Simulation summary

| Compound | System | Theory | Remark | H dissociation energy to interstitial H 4.9 Å into a-InGa3Zn2O8, EF at the VBM of a-InGa3Zn2O8 [eV] | EB, positive when bound, relative to interstitial H 4.9 Å deep in amorphous InGa3Zn2O8, EF at the centre of the amorphous InGa3Zn2O8 gap [eV] |
|---|---|---|---|---|---|
| C substituting for O, with H added, near the a-HfO2/a-InGa3Zn2O8 interface | 6.8 Å from interface 2 on the amorphous InGa3Zn2O8 side | HSE | one site in one model; the defect moves or rebonds away from this site; an unsure charge correction; the passivant doesn't stay bonded at the defect; includes a wider rearrangement of the stack; not checked against measurements | -0.70 | -0.70 |